Calculated properties

At the BLYP level, Zr2W2N3 (space group C2/m) (+1.6% uniaxial strain along [100], other dimensions held) shows a N(E) within ~0.2 eV of E_F of 0.258 states/eV per atom. At the PET-MAD-S 1.6 (machine-learned potential) level, the barium germanide Ba3Ge4 (space group Cmmm) (-1.5% biaxial strain parallel to (001), zero out-of-plane strain) shows an energy difference ΔE with respect to the unstrained lattice of 4.016 meV/atom and a mean in-plane stress (negative in compression) of -1.415 GPa. According to GGA-PBEsol, the tungsten molybdenum oxide W3MoO12 (space group I4mm) has a median energy of optical transitions of 4.300 eV. At the GGA-PBEsol level, NbV5 (space group Cmmm) shows a lowest optical phonon frequency at Γ (imaginary shown as negative) of 138.0 cm-1.